BaBi2O6 (space group Fddd) by hybrid DFT (HSE06) -> electronic permittivity 3.85, refractive index 1.96, birefringence 0.101, reflectance below the gap 0.105, electronic polarisability 18.2 Å³ per formula unit
K3NdV2O8 (space group P2_1/m) by hybrid DFT (HSE06) -> electronic permittivity 3.09, refractive index 1.76, birefringence 0.071, reflectance below the gap 0.075, electronic polarisability 21.7 Å³ per formula unit
Ca2Bi (space group I4/mmm) by hybrid DFT (HSE06) -> electronic permittivity 11.9, refractive index 3.46, birefringence 0.064, reflectance below the gap 0.304, electronic polarisability 18.3 Å³ per formula unit
BiGaO3 (space group Pmc2_1) by DFT (r2SCAN) -> electronic permittivity 5.15, ionic permittivity 44.4, refractive index 2.27, birefringence 0.194, reflectance below the gap 0.151, electronic polarisability 8.91 Å³ per formula unit
CeB4O6(OH)2Cl (space group Cc) by r2SCAN+U and HSE06 -> electronic permittivity 2.83, ionic permittivity 4.31, refractive index 1.68, birefringence 0.039, reflectance below the gap 0.065, electronic polarisability 15.6 Å³ per formula unit
Ba2Ti4O9F2 (space group C2/m) by hybrid DFT (HSE06) -> electronic permittivity 4.35, refractive index 2.09, birefringence 0.095, reflectance below the gap 0.124, electronic polarisability 27.3 Å³ per formula unit
Sr2WO5 (space group C2/c) by DFT (r2SCAN) (remark: has imaginary modes) -> electronic permittivity 4.12, refractive index 2.03, birefringence 0.080, reflectance below the gap 0.115, electronic polarisability 14.3 Å³ per formula unit, highest polar longitudinal frequency 760 cm-1
BaMnRuO6 (space group P312) by hybrid DFT (HSE06) -> electronic permittivity 5.96, refractive index 2.44, birefringence 0.742, reflectance below the gap 0.175, electronic polarisability 19.1 Å³ per formula unit
BaMoF7 (space group P2_1/m) by hybrid DFT (HSE06) -> electronic permittivity 2.50, refractive index 1.58, birefringence 0.034, reflectance below the gap 0.051, electronic polarisability 10.3 Å³ per formula unit
Sr7CaPt2O12 (space group R32) by hybrid DFT (HSE06) -> electronic permittivity 4.00, refractive index 2.00, birefringence 0.060, reflectance below the gap 0.111, electronic polarisability 38.3 Å³ per formula unit
SrAg6O4 (space group Pnna) by DFT (r2SCAN) -> electronic permittivity 6.62, ionic permittivity 6.39, refractive index 2.57, birefringence 0.012, reflectance below the gap 0.194, electronic polarisability 28.1 Å³ per formula unit
Cs2PO3F (space group Pnma) by hybrid DFT (HSE06) -> electronic permittivity 2.34, refractive index 1.53, birefringence 0.026, reflectance below the gap 0.044, electronic polarisability 10.8 Å³ per formula unit
Er2O2(CN2) (space group P-3m1) by hybrid DFT (HSE06) -> electronic permittivity 3.66, refractive index 1.91, birefringence 0.291, reflectance below the gap 0.098, electronic polarisability 10.5 Å³ per formula unit
Sr4HfO6 (space group R-3c) by hybrid DFT (HSE06) -> electronic permittivity 3.51, refractive index 1.87, birefringence 0.047, reflectance below the gap 0.092, electronic polarisability 18.7 Å³ per formula unit
SiO2 (space group C2/m) by hybrid DFT (HSE06) -> electronic permittivity 1.85, refractive index 1.36, birefringence 0.018, reflectance below the gap 0.023, electronic polarisability 2.98 Å³ per formula unit; vs experimental value: SiO2 (amorphous): electronic permittivity 2.13, refractive index 1.45 (infrared); SiO2 (phase not stated): size of the birefringence 0.009
Zn2SnS4 (space group I-42m) by DFT (r2SCAN) -> electronic permittivity 5.66, ionic permittivity 3.02, refractive index 2.38, birefringence 0.062, reflectance below the gap 0.167, electronic polarisability 22.9 Å³ per formula unit